Computed values

tetragonal MgTe (magnesium telluride) (P4_2/mnm, tetragonal), at 1.5 GPa | GW (G₀W₀@r2SCAN) | theoretical energy gap 4.20 eV; vs experimental value: MgTe (phase not stated) at ambient pressure: band gap 3.6 eV
rhombohedral CoWF6 (R-3, rhombohedral) | PBEsol (remark: without LO-TO splitting) | highest phonon wavenumber at q = 0 (without LO–TO splitting) 579 1/cm
rhombohedral Sc2Ga2AlN5 (R3m, rhombohedral) | PBEsol | hole effective mass m_h* harmonically averaged over directions 0.664 m₀ | G_VRH 127.9 GPa | aggregate Young's modulus Y (VRH) 322.9 GPa | elastic modulus C11 452.3 GPa | elastic modulus C12 133.7 GPa
ZnPb2Se3 (P-3m1) | vdW-DF-C09 (remark: without LO-TO splitting) | highest phonon wavenumber at q = 0 (without LO–TO splitting) 165 1/cm
rhombohedral RbLi2AsBr6 (R-3, rhombohedral), on the lattice of RbLi2SbBr6 | r²SCAN | theoretical energy gap 3.36 eV
tetragonal Ca2CoPtN (P4/mmm, tetragonal) | r²SCAN | V/N 17.2 Å³/atom
Ni3Rh (Pm-3m) | PET-OMat-S (machine-learned potential) | bulk modulus B_0 198 GPa
trigonal SrAl2C2 (P-3m1, trigonal), +2.4% biaxial strain in the (0001) plane, other dimensions held | PBEsol | strain energy 14.60 meV per atom | mean in-plane stress (negative in compression) 6.794 GPa